First-principles data

Within SCAN+rVV10, HfTe2 [I4/mmm] is found to have a D(E) averaged from about 0.2 eV below to about 0.2 eV above EF of 0.950 states/eV per atom.
trigonal Mg2EuAs2 [No. 164] (-1% (0001) biaxial strain) was studied in PBEsol+SOC, where its D(E) averaged from about 0.2 eV below to about 0.2 eV above EF equals 1.013 states/eV per atom, its maximum site-projected spin moment equals 6.535 μB and its maximum on-site orbital magnetic moment (absolute value) equals 0.300 μB.
Heusler MnCo2Ti [Fm-3m] was studied in r2SCAN meta-GGA (remark: doubtful), where its D(E) averaged from about 0.2 eV below to about 0.2 eV above EF equals 0.349 states/eV per atom, its avg. Fermi velocity vF equals 4.155 10⁵ m/s, its spin polarization P close to the Fermi level equals 79.11 % and its maximum site-projected spin moment equals 3.406 μB.
Within r²SCAN+rVV10, hexagonal BaSnTe [No. 187] is found to have a D(E) averaged from about 0.2 eV below to about 0.2 eV above EF of 0.595 states/eV per atom and an avg. Fermi velocity vF of 5.238 10⁵ m/s.
Within DFT-LDA, rhombohedral Ag5Sn [No. 155] is found to have a D(E) averaged from about 0.2 eV below to about 0.2 eV above EF of 0.254 states/eV per atom.
monoclinic HfSn2Se6 [No. 12] (keeping the TiSn2Se6 lattice) was studied in vdW-DF-cx, where its D(E) averaged from about 0.2 eV below to about 0.2 eV above EF equals 0.173 states/eV per atom.
Within DFT (PBEsol), trigonal Cd3Ga2 [No. 164] (keeping the Ag3Ga2 lattice) (remark: doubtful) is found to have a D(E) averaged from about 0.2 eV below to about 0.2 eV above EF of 0.319 states/eV per atom.
Within HSE06 hybrid DFT, D022 Pd3In ((110) biaxial strain, ε∥ = +2%, ε⊥ = 0) is found to have a D(E) averaged from about 0.2 eV below to about 0.2 eV above EF of 0.283 states/eV per atom, an avg. Fermi velocity vF of 9.121 10⁵ m/s, an energy difference ΔE with respect to the unstrained lattice of 12.65 meV per atom and a mean in-plane stress σ∥ (positive = tensile) of 5.948 GPa.
Within WC, rhombohedral CaZn2Al [No. 166] is found to have a D(E) averaged from about 0.2 eV below to about 0.2 eV above EF of 0.429 states/eV per atom and an avg. Fermi velocity vF of 7.198 10⁵ m/s.
tetragonal W3IrPt2 [No. 123] (keeping the Nb3IrPt2 lattice) was studied in r2SCAN meta-GGA, where its D(E) averaged from about 0.2 eV below to about 0.2 eV above EF equals 0.672 states/eV per atom, its Drude ħω_p (rms average over x, y and z) equals 4.784 eV, its ħω_p,ab equals 5.340 eV, its intraband plasma energy for polarisation parallel to the c axis equals 3.408 eV, its product of resistivity and electron mean free path, averaged over directions equals 13.60 10⁻¹⁶ Ω m² and its basal-plane ρλ equals 11.20 10⁻¹⁶ Ω m².
Cu2Ga3 [P-3m1] (+2.25% uniaxial strain along [0001]) was studied in r2SCAN meta-GGA, where its D(E) averaged from about 0.2 eV below to about 0.2 eV above EF equals 0.339 states/eV per atom, its energy difference ΔE with respect to the unstrained lattice equals 3.148 meV per atom and its uniaxial stress (tension positive) equals 2.469 GPa.
Within HSE06 hybrid DFT, tetragonal SrAuCuGe2 [No. 119] is found to have a D(E) averaged from about 0.2 eV below to about 0.2 eV above EF of 0.274 states/eV per atom, a Hill-averaged shear modulus GH of 41.60 GPa, a Young's modulus (Voigt–Reuss–Hill average) of 105.8 GPa, an elastic stiffness constant C11 of 142.9 GPa, an elastic stiffness constant C12 of 23.76 GPa and an elastic stiffness constant C13 of 55.64 GPa.
Within HSE12, orthorhombic SrCaMg4Zn2Sn2 [No. 38] is found to have a D(E) averaged from about 0.2 eV below to about 0.2 eV above EF of 0.250 states/eV per atom.
cubic TaAlCo4 [No. 216] was studied in DFT-LDA, where its D(E) averaged from about 0.2 eV below to about 0.2 eV above EF equals 1.226 states/eV per atom.
trigonal Pt3SeS3Te2 [No. 156] was studied in DFT-LDA, where its D(E) averaged from about 0.2 eV below to about 0.2 eV above EF equals 0.371 states/eV per atom.
Within HSEsol, ScRhNiHg [F-43m] is found to have a D(E) averaged from about 0.2 eV below to about 0.2 eV above EF of 0.487 states/eV per atom and an avg. Fermi velocity vF of 3.930 10⁵ m/s.
Within r2SCAN meta-GGA, HfZrCO [R3m] is found to have a D(E) averaged from about 0.2 eV below to about 0.2 eV above EF of 0.086 states/eV per atom.
Within DFT (PBEsol), cubic HfGa7 [No. 225] is found to have a D(E) averaged from about 0.2 eV below to about 0.2 eV above EF of 0.467 states/eV per atom.
tetragonal Fe2CoMn2Ni [No. 99] (keeping the Fe2CoPt2Ni lattice) was studied in DFT (PBEsol) (remark: doubtful), where its D(E) averaged from about 0.2 eV below to about 0.2 eV above EF equals 1.286 states/eV per atom, its spin polarization P close to the Fermi level equals -29.10 % and its maximum site-projected spin moment equals 3.239 μB.
rhombohedral MgCu2Zn2O5 [No. 160] was studied in r2SCAN meta-GGA, where its D(E) averaged from about 0.2 eV below to about 0.2 eV above EF equals 0.604 states/eV per atom.
rhombohedral BaZn2Ni [No. 160] was studied in r²SCAN+SOC, where its D(E) averaged from about 0.2 eV below to about 0.2 eV above EF equals 0.630 states/eV per atom and its avg. Fermi velocity vF equals 4.638 10⁵ m/s.
Within HSE06 hybrid DFT, rhombohedral Zr2AgAl3 [No. 166] is found to have a D(E) averaged from about 0.2 eV below to about 0.2 eV above EF of 0.574 states/eV per atom, a Hill-averaged shear modulus GH of 86.26 GPa, a Young's modulus (Voigt–Reuss–Hill average) of 209.2 GPa, an elastic stiffness constant C11 of 237.4 GPa, an elastic stiffness constant C12 of 56.78 GPa and an elastic stiffness constant C13 of 64.70 GPa.
orthorhombic LaZnSi [No. 47] was studied in r2SCAN meta-GGA, where its D(E) averaged from about 0.2 eV below to about 0.2 eV above EF equals 0.588 states/eV per atom, its Drude ħω_p (rms average over x, y and z) equals 3.187 eV and its product of resistivity and electron mean free path, averaged over directions equals 18.58 10⁻¹⁶ Ω m².
Within TPSS, cubic HfPdCuIn [No. 216] is found to have a D(E) averaged from about 0.2 eV below to about 0.2 eV above EF of 0.382 states/eV per atom and an avg. Fermi velocity vF of 5.129 10⁵ m/s.